First-principles data

PtB (I4/mmm), (100) surface plane, 9.5 Å film; HISS+SOC; calculated VBM–CBM gap: 0.0 eV